Formula, Symmetry, Case, Method, Remark, Smallest-magnitude principal value of the ¹⁷O hyperfine tensor [MHz], Principal component of A(¹⁷O) with the second-largest magnitude [MHz], Principal component of A(¹⁷O) with the largest absolute value [MHz], Core contribution to the ¹⁷O Fermi contact term [MHz]
alpha-quartz silica, -, "Al(Si)–Cuᵢ pair, charge -1, spin 1/2, about C2 symmetry, nucleus: O with 2 Si at 1.59 to 1.65 Å, 3.54 Å from the atom with the most spin, mean of 2 alike", HSE06, this charge is never the stable one, -9.55, -9.69, -15.3, 1.09
monoclinic HfO2, P21/c, "Y on Hf's site next to a vacancy of O, charge 0, spin 1/2, on the O site with 3 Hf at a mean 2.08 Å, about C1 symmetry, nucleus: O with 3 Hf at 2.04 to 2.18 Å, 3.73 Å from the atom with the most spin", HSE06, -, -6.97, -7.40, -11.9, 0.85